Computed values

formula, symmetry, case, theory, remark, atomic spin population (Voronoi partitioning) [electrons]
monoclinic HfO2, -, "barium atom occupying a hafnium lattice site adjacent to a carbon atom occupying an oxygen lattice site, charge +1, spin 1/2, on the O site with 3 Hf at a mean 2.08 Å, about C1 symmetry, nucleus: Hf with 7 O at 2.03 to 2.24 Å and 1 C at 2.46 Å, 2.46 Å from the atom with the most spin", DD-PBE0 on HSE06 geometries, this charge is never the stable one, 0.042
4H-SiC, No. 186, "beryllium atom occupying a silicon lattice site adjacent to a hydrogen interstitial, 4H polytype, charge 0, spin 1/2, on the quasi-cubic site of Si, about C1 symmetry, nucleus: Si with 4 C at 1.86 to 1.90 Å, 1.86 Å from the atom with the most spin", PBEsol on HSE06 geometries, -, 0.003